Q: What does r2SCAN give for CuPdRhMg in No. 216?
A: The average Bader volume of Mg is 5.0 Å^3, the average Bader volume of Rh is 19.6 Å^3, the average Bader volume of Pd is 19.1 Å^3 and the average Bader volume of Cu is 12.0 Å^3.

Task: estimate the r2SCAN result for MnLi₅N₄ in No. 59.
Answer: energy above the convex hull 19 meV atom⁻¹, cohesive energy per atom 3.62 eV per atom and crystal density 2.47 g/cm^3

Q: What does r²SCAN shifted to the HSE06 gap + spin-orbit coupling give for BiAgLi₂Cl₆ in No. 146?
A: The ordinary refractive index at 589 nm is 2.08 and the refractive index along the c axis at 589 nm is 2.05.

Q: What does r²SCAN+rVV10 give for Ag3AuTe2 in Ibam?
A: The average Ag Bader charge is 0.23 e, the average Au Bader charge is -0.27 e and the average Te Bader charge is -0.22 e.